Computed values

Al_Ti in rutile titanium dioxide (charge 0, spin 1/2, about C1 symmetry, nucleus: O with 2 Ti at 1.92 to 1.94 Å and 1 Al at 1.94 Å, 2.7 Å from the atom with the most spin) was studied in HSE06 (remark: the sign means little, as η is near 1), where its nuclear quadrupole coupling constant of ¹⁷O equals 1.93 MHz and its quadrupole asymmetry parameter equals 0.99.

The V_Al-C_Al complex in alpha-alumina (charge +1, spin 3/2, about C1 symmetry, nucleus: O with 4 Al at 1.87 to 2.01 Å, 6.79 Å from the atom with the most spin) was studied in r2SCAN on HSE06 geometries (remark: a state with opposed spins is lower; the ground state is unsure), where its nuclear quadrupole coupling constant of ¹⁷O equals 3.09 MHz and its atomic spin population (Voronoi partitioning) equals 0.137 electrons.

Within r2SCAN on HSE06 geometries, interstitial H next to interstitial O in HfO2 (space group Pca21) (charge 0, spin 1/2, about C1 symmetry, nucleus: O with 1 H at 0.99 Å and 3 Hf at 2.14 to 2.40 Å, part of the defect, 2.29 Å from the atom with the most spin) (remark: this charge is never the stable one; the electron may be partly the host's own) is found to have a nuclear quadrupole coupling constant of ¹⁷O of -4.64 MHz and an atomic spin population (Voronoi partitioning) of 0.017 electrons.

Within r2SCAN on HSE06 geometries, V_Si in hafnium silicate (HfSiO4) (space group No. 141) (charge -1, spin 1/2, about C1 symmetry, nucleus: O with 1 O at 1.31 Å and 2 Hf at 2.17 to 2.30 Å, 1.31 Å from the atom with the most spin) is found to have a nuclear quadrupole coupling constant of ¹⁷O of -13.9 MHz and an atomic spin population (Voronoi partitioning) of 0.266 electrons.

Within r2SCAN on HSE06 geometries, V_Ga in monoclinic gallium oxide (charge +2, spin 3/2, on the Ga site with 4 O at a mean 1.84 Å, about C1 symmetry, nucleus: O with 3 Ga at 1.87 to 2.01 Å, 4.83 Å from the atom with the most spin, mean of 2 alike) (remark: a lower, rearranged state exists; the state is in doubt; the ground state is unsure) is found to have a nuclear quadrupole coupling constant of ¹⁷O of -4.85 MHz and an atomic spin population (Voronoi partitioning) of 0.460 electrons.

V_Ti in tetragonal strontium titanate (charge -3, spin 1/2, about C1 symmetry, nucleus: O with 2 Ti at 1.90 to 2.06 Å and 3 Sr at 2.68 to 2.83 Å, 5.12 Å from the atom with the most spin) was studied in r2SCAN on HSE06 geometries (remark: this charge is never the stable one; some of the distortion may be the host's own), where its nuclear quadrupole coupling constant of ¹⁷O equals -0.87 MHz and its atomic spin population (Voronoi partitioning) equals 0.027 electrons.

O_i in α-quartz silica (space group No. 154) (charge -1, spin 1/2, about C1 symmetry, nucleus: O with 2 Si at 1.70 to 1.82 Å, part of the defect and with the most spin) was studied in r2SCAN on HSE06 geometries (remark: the sign means little, as η is near 1), where its nuclear quadrupole coupling constant of ¹⁷O equals -7.37 MHz.

O_i in IGZO (InGaZnO4) (space group No. 10) (Ga and Zn ordered in rows, charge +1, spin 1/2, about Cs symmetry, nucleus: O with 1 Zn at 2.00 Å and 3 In at 2.15 to 2.18 Å, 3.8 Å from the atom with the most spin, mean of 2 alike) was studied in r2SCAN on HSE06 geometries (remark: the state is in doubt), where its nuclear quadrupole coupling constant of ¹⁷O equals 0.89 MHz and its atomic spin population (Voronoi partitioning) equals 0.040 electrons.

Fe on Hf's site in HfZrO4 (space group Pc) (polar orthorhombic phase, Hf and Zr in alternate (001) planes, charge +2, spin 2, about C1 symmetry, nucleus: O with 1 Fe at 1.85 Å, 2 Zr at 2.19 to 2.65 Å and 1 Hf at 2.35 Å, 1.85 Å from the atom with the most spin) was studied in r2SCAN on HSE06 geometries (remark: a lower, rearranged state exists; the ground state is unsure), where its nuclear quadrupole coupling constant of ¹⁷O equals -5.82 MHz and its atomic spin population (Voronoi partitioning) equals 0.076 electrons.

Within r2SCAN on HSE06 geometries, the O_N-B_Si complex in β-silicon nitride (space group No. 176) (charge -1, spin 1/2, on the N site with 3 Si at a mean 1.74 Å, about C1 symmetry, nucleus: O with 2 Si at 1.63 to 1.64 Å, part of the defect, 2.71 Å from the atom with the most spin) (remark: this charge is never the stable one) is found to have a nuclear quadrupole coupling constant of ¹⁷O of -5.16 MHz and an atomic spin population (Voronoi partitioning) of 0.007 electrons.

V_Zr in zirconium silicate (ZrSiO4) (space group No. 141) (charge +1, spin 1/2, about C1 symmetry, nucleus: O with 1 Si at 1.63 Å and 2 Zr at 2.11 to 2.32 Å, 2.77 Å from the atom with the most spin) was studied in HSE06 (remark: the state is in doubt; the sign means little, as η is near 1), where its nuclear quadrupole coupling constant of ¹⁷O equals 2.84 MHz and its quadrupole asymmetry parameter equals 0.90.

A vacancy of N in Si2N2O (space group Cmc21) (charge +2, spin 1/2, about C1 symmetry, nucleus: O with 2 Si at 1.59 to 1.65 Å, 1.59 Å from the atom with the most spin) was studied in r2SCAN on HSE06 geometries (remark: this charge is never the stable one), where its nuclear quadrupole coupling constant of ¹⁷O equals -5.35 MHz and its atomic spin population (Voronoi partitioning) equals 0.046 electrons.